Simulation summary

Crystal  Symmetry  System  Functional  Result
triclinic GaSeS  #1  -  PBEsol  directionally averaged hole effective mass (harmonic mean) 1.511 m₀; isotropic shear modulus μ (Hill approximation) 17.50 GPa; E_Hill 42.79 GPa; ν (Hill average) 0.222; aggregate compressional wave velocity V_P 3.343 km/s
triclinic C14H4S12  #2  under uniaxial strain of +2% in the [010] direction  r2SCAN+D3(BJ)  directionally averaged hole effective mass (harmonic mean) 1.702 m₀; energy relative to the unstrained structure 0.374 meV/atom; tension-positive uniaxial stress 0.344 GPa